## C20H20F6O4PS12 in P-1
rVV10 results
remark: without LO-TO splitting
top zone-centre optical mode: 3086 cm-1

## trigonal PtCu$_{5}$Al$_{4}$ in #156
SevenNet-l3i5 (machine-learned potential) results
remark: without LO-TO splitting
top zone-centre optical mode: 320 cm-1

## orthorhombic HfZrLiCuSn$_{4}$ in #25
MACE-MPA-0 (machine-learned potential) results
remark: without LO-TO splitting
top zone-centre optical mode: 434 cm-1

## monoclinic Pd$_{8}$InSn$_{2}$ in #12
r2SCAN meta-GGA results
remark: without LO-TO splitting
top zone-centre optical mode: 207 cm-1

## orthorhombic Li$_{2}$PbPH in #63
SevenNet-0 (machine-learned potential) results
remark: doubtful: it relaxed to a cell whose proportions differ from the given one's by over 8%; without LO-TO splitting
top zone-centre optical mode: 1208 cm-1

## orthorhombic MnCo$_{2}$B$_{4}$ in #71
MACE-MPA-0 (machine-learned potential) results
remark: without LO-TO splitting
top zone-centre optical mode: 853 cm-1

## tetragonal Ni$_{6}$CuCo in #123
MACE-MPA-0 (machine-learned potential) results
remark: without LO-TO splitting
top zone-centre optical mode: 266 cm-1

## orthorhombic FePt$_{2}$Pd in #47
DFT (PBEsol) results
remark: without LO-TO splitting
top zone-centre optical mode: 218 cm-1